CaPd4O8 [R-3m], +3% biaxial strain in the (0001) plane, other dimensions held by r²SCAN (remark: doubtful) => elastic strain energy 21.56 meV/atom
CuAuInAlTe4 [I-4], +1.6% biaxial strain in the (110) plane by PET-OMAD-S (machine-learned potential) => elastic strain energy 3.984 meV/atom, ⟨σ_∥⟩ (tension positive) 1.341 GPa
Ag₂Li₂TiS₄ [I4̄2m], -2% uniaxial strain parallel to [001] by PET-OMat-S (machine-learned potential) => elastic strain energy 0.841 meV/atom, σ (uniaxial, tension positive) -0.610 GPa
SnSb₂O₆ [C2/c], -2.4% equibiaxial strain in (001), other strain components zero by SOGGA11 => elastic strain energy 12.76 meV/atom, ⟨σ_∥⟩ (tension positive) -6.035 GPa
Sc2TiO5 [Cmcm], +2.4% biaxial strain in the (001) plane by MACE-MPA-0 (machine-learned potential) => elastic strain energy 14.16 meV/atom, ⟨σ_∥⟩ (tension positive) 7.075 GPa
Mo₂WPt₆Cu₃ [Cmmm], (001) in-plane biaxial strain of -2% by PET-OMat-S (machine-learned potential) => elastic strain energy 12.16 meV/atom, ⟨σ_∥⟩ (tension positive) -6.819 GPa
Ru3CoAgAl4 [Fmm2], +2.4% biaxial strain in the (001) plane by SevenNet-l3i5 (machine-learned potential) => elastic strain energy 8.362 meV/atom, ⟨σ_∥⟩ (tension positive) 3.991 GPa
FeSi₅ [I4/mcm], (001) in-plane biaxial strain of -2% by CHGNet 0.3.0 (machine-learned potential) => elastic strain energy 5.052 meV/atom, ⟨σ_∥⟩ (tension positive) -3.070 GPa
YAuOS [Cmme], (001) in-plane biaxial strain of -1% by PET-OMat-S+D3(BJ) (machine-learned potential) => elastic strain energy 2.038 meV/atom, ⟨σ_∥⟩ (tension positive) -1.917 GPa
Mg₄CuPdGe₂ [P6̄m2], +2% strain along the [11̄00] axis, no transverse cell relaxation by PET-MAD-S 1.6 (machine-learned potential) => elastic strain energy 2.573 meV/atom, σ (uniaxial, tension positive) 2.308 GPa
ordered Si₀.₃Ge₀.₇ [I4̄m2], +2.4% uniaxial strain parallel to [100] by PET-OMAD-S (machine-learned potential) => elastic strain energy 4.163 meV/atom, σ (uniaxial, tension positive) 2.510 GPa
ordered Cd₀.₂Zn₀.₈O [Immm], +1.5% uniaxial strain parallel to [010] by SevenNet-l3i5 (machine-learned potential) => elastic strain energy 0.816 meV/atom, σ (uniaxial, tension positive) 1.566 GPa